Simulation summary

compound	symmetry	system	expt.	theory	remark	result
ZrO2	-	Sb migration by the interstitial mechanism, monoclinic, charge -1	-	RPA+ on HSE06's orbitals	r2SCAN's value in the smaller cell, where this and the later corrections are taken, differs from the larger cell's by 0.21 eV; this method missed its lab check	ΔE<sub>m</sub> for migration in the (1 0 0) plane 1.74 eV
SrTiO3	I4/mcm	Zn migration by the interstitial mechanism, tetragonal, charge +2	-	DFT-r2SCAN	-	migration energy (E<sub>m</sub>) for three-dimensional transport 0.73 eV
hexagonal La2O3	P-3m1	O migration by the vacancy mechanism, charge: -2, path: the easiest	-	r2SCAN on a learned potential's paths	-	migration energy ΔE<sub>m</sub> 0.53 eV
zinc-blende cadmium telluride	-	vacancy-assisted diffusion of substitutional Be on Cd sites, doubly negative	-	DFT-HSE06	The lowest form's or the saddle's largest moves, in the smaller cell and then in HSE06, add up to over 0.8 Å, so HSE06's value is less sure	migration energy (E<sub>m</sub>) for three-dimensional transport 1.51 eV; energy of the highest-lying transition state in which the impurity atom moves 1.51 eV
zinc-blende boron arsenide	-	Ar interstitial migration, net charge 0	-	CCSD(T) embedded in RPA+	The region's orbitals weren't clearly set apart from the rest in both structures, so the two regions may not be alike; this method missed its lab check	migration energy barrier for 3D percolation 1.72 eV
ZnS	-	Cl migration by the vacancy mechanism, zinc-blende, on S's site, paired with a vacancy of S, charge +3	-	RPA+ on r2SCAN's orbitals	The guest and the vacancy have formal charges of one sign, so they may repel, and be kept together only by the definition; this method missed its lab check	migration energy barrier for 3D percolation 1.47 eV
rock-salt magnesium oxide	-	vacancy-assisted diffusion of substitutional In on Mg sites, singly negative	-	RPA+ on r2SCAN's orbitals	this method missed its lab check	migration energy barrier for 3D percolation 2.35 eV
GaN	P63mc	Br migration by the interstitial mechanism, wurtzite, charge -1	-	DFT-HSE06	-	migration energy (E<sub>m</sub>) for three-dimensional transport 1.31 eV
hcp titanium	-	vacancy-assisted diffusion of substitutional Cr on Ti sites	Ti (β, bcc, Im-3m): activation energy of diffusion 35.3 kcal/mol, or 1.53 eV (for Cr, radioactive tracer)	DFT-r2SCAN	-	ΔE<sub>m</sub> for migration in the (0 0 1) plane 0.67 eV; energy of the highest-lying transition state in which the impurity atom moves 0.67 eV; upper bound for the barrier height of long-range 3-D migration 0.69 eV; Q<sub>d</sub> 2.89 eV; formation energy of a vacancy 2.34 eV; E<sub>b</sub>(sol–vac) (attraction positive) 0.12 eV
luzonite-type In<sub>3</sub>GaAs<sub>4</sub>	P-43m	In interstitial migration, ion charge: 3, path: the easiest	-	r2SCAN+rVV10 on a learned potential's paths	-	migration energy ΔE<sub>m</sub> 0.73 eV
bixbyite yttria	-	Na interstitial migration, singly positive	-	DFT-HSE06	this method missed its lab check	migration energy barrier for 3D percolation 1.08 eV
3C-silicon carbide	-	vacancy-assisted diffusion of substitutional O on C sites, doubly positive	-	DFT-r2SCAN	-	migration energy (E<sub>m</sub>) for three-dimensional transport 5.03 eV; energy of the highest-lying transition state in which the impurity atom moves 2.39 eV
SiGe	F-43m	H migration by the interstitial mechanism, ordered zinc-blende, charge -1	-	DFT-HSE06	-	migration energy (E<sub>m</sub>) for three-dimensional transport 0.89 eV
LaAlO3	R-3c	Be migration by the interstitial mechanism, rhombohedral, charge +2	-	DFT-HSE06	-	migration energy (E<sub>m</sub>) for three-dimensional transport 1.02 eV
anatase titanium dioxide	-	vacancy-assisted diffusion of substitutional La on Ti sites, net charge -5	-	DFT-r2SCAN	-	E<sub>m</sub> along [1 0 0] 2.20 eV; upper bound for the barrier height of long-range 3-D migration 2.30 eV
Si2N2O	-	Cl migration by the interstitial mechanism, orthorhombic, charge +1	-	RPA+ on HSE06's orbitals	this method missed its lab check	E<sub>m</sub> along [0 0 1] 0.84 eV
fluorite-type calcium fluoride	-	Cu interstitial migration, singly positive	-	CCSD(T) embedded in RPA+	r2SCAN's value in the smaller cell, where this and the later corrections are taken, differs from the larger cell's by 0.27 eV; this method missed its lab check	migration energy barrier for 3D percolation 1.63 eV
wurtzite zinc oxide	-	O vacancy migration, doubly positive	-	DFT-r2SCAN	not checked against measurements	migration barrier for a nearest-neighbor hop of 3.21 Å 1.53 eV
diamond-cubic carbon	-	La interstitial migration, triply positive	-	RPA+ on HSE06's orbitals	In r2SCAN, with 2 unpaired electrons, a form that isn't compact lies up to 1.6 eV below the one that the barrier counts from; In earlier runs, with structures that HSE06 relaxed itself, its barrier was 2.80 eV, so r2SCAN's may not suit this or the later methods; HSE06's own value at that k-point differs by 0.40 eV from that with the cell's usual sampling, so the defect's levels disperse or its state differs	migration energy barrier for 3D percolation 2.33 eV
Y<sub>3</sub>PO<sub>3</sub>	C2/m	Y interstitial migration, ion charge: 3, path: the easiest	-	r2SCAN on a learned potential's paths	-	migration energy ΔE<sub>m</sub> 0.83 eV
LaMg<sub>9</sub>Rh<sub>3</sub>	C2/m	Mg vacancy migration, path: the easiest	-	r2SCAN on a learned potential's paths	-	migration energy ΔE<sub>m</sub> 0.50 eV
SnO2	P42/mnm	Cl migration by the interstitial mechanism, rutile, charge -1	-	DFT-r2SCAN	-	E<sub>m</sub> along [0 0 1] 0.20 eV; upper bound for the barrier height of long-range 3-D migration 1.20 eV
hexagonal boron nitride	-	H interstitial migration, singly negative	-	DFT-HSE06	this method missed its lab check	ΔE<sub>m</sub> for migration in the (0 0 1) plane 0.39 eV
InAl<sub>3</sub>As<sub>4</sub>	P-43m	Al interstitial migration, ion charge: 3, path: the easiest	-	HSE06 on a learned potential's paths	-	migration energy ΔE<sub>m</sub> 1.44 eV